Computed values

RuPd5GeSi2 (110) (Amm2, orthorhombic), thickness t = 6.9 Å by r2SCAN-L -> workfunction 4.5 eV
Ta5Co (100) (Cmmm, orthorhombic), thickness t = 9.1 Å by N12 -> workfunction 4.3 eV
Nb2VC2 (001) (C2/m, monoclinic), thickness t = 16.5 Å by hybrid DFT (HSE06) -> workfunction 3.0 eV
WPt2Ni (I4/mmm), (100) surface, 7.6 Å film by hybrid DFT (HSE06) -> workfunction 5.5 eV
Sc5Si2Te2, (001) film, ≈11-Å-thick layer, indices in the ordered crystal's lattice basis by DFT (PBEsol) -> workfunction 2.9 eV
Ti4MoNi (110) (P4/mmm, tetragonal), thickness t = 8.7 Å by DFT (PBEsol) -> workfunction 4.4 eV
Hf3Ti2Se8Te2 (Cm, monoclinic), sheet, thickness 1 layer by rev-vdW-DF2 (remark: doubtful) -> workfunction 5.3 eV
WMoAl2N4 (11-20) (P3m1, trigonal), thickness t = 7.5 Å by DFT (LDA) -> workfunction 4.2 eV
ScIrSn (10-10) (P-62m, hexagonal), thickness t = 6.5 Å by BEEF-vdW -> workfunction 4.1 eV
Sr2Ca2In2N (110) (I41/amd, tetragonal), thickness t = 7.3 Å by DFT (r2SCAN) -> workfunction 2.4 eV
W2Mo3, (110) film, ≈9 Å thick, Mo → Nb substitution at the outermost Mo sites by DFT (r2SCAN) -> workfunction 4.7 eV
Au3Sb2 (010) (Pbam, orthorhombic), thickness t = 4.2 Å by hybrid DFT (HSE06) (remark: doubtful) -> workfunction 4.7 eV
Hf3NiGe2 (Pnma), (100) surface, 15.9 Å film by DFT (r2SCAN) -> workfunction 4.3 eV
LaRhGeO (100) (P4/nmm, tetragonal), thickness t = 6.2 Å by WC -> workfunction 3.3 eV
MgIrGe (10-10) (P-62m, hexagonal), thickness t = 22.8 Å by MS0 -> workfunction 4.2 eV
Hf6CN5 (010) (Cmmm, orthorhombic), thickness t = 13.6 Å by DFT (r2SCAN) -> workfunction 2.1 eV
Nb5CrMn4 (110) (P4/mmm, tetragonal), thickness t = 8.6 Å by DFT (r2SCAN) -> workfunction 4.5 eV
NiCu5Al6 (010) (Cmmm, orthorhombic), thickness t = 12.3 Å by v2-sregTM (remark: doubtful: the k-mesh, or the interpolation on it, may be too coarse) -> workfunction 4.6 eV
MgRh3In2 (11-20) (P-3m1, trigonal), thickness t = 8.9 Å by r2SCAN+SOC -> workfunction 4.4 eV
Zr3Ti2Zn (110) (P4/mmm, tetragonal), thickness t = 6.4 Å by hybrid DFT (HSE06) -> workfunction 3.8 eV
YCuBi2 (101) (P4/nmm, tetragonal), thickness t = 8.1 Å by DFT (LDA) -> workfunction 4.3 eV
Sn2Ge2S3Se5, Ga replacing Ge (next to 2 S and 4 Se) in a sheet, 1 of 4 replaced by TASK (remark: doubtful) -> workfunction 6.5 eV
Zr4CuAs (P4/mcc), (101) surface, 8.3 Å film by r2SCAN+SOC -> workfunction 3.5 eV
WMo4S4Se6, As replacing S (site 4 of 4) in a sheet, with 12.5% arsenic by HISS (remark: doubtful: the k-mesh, or the interpolation on it, may be too coarse) -> workfunction 6.2 eV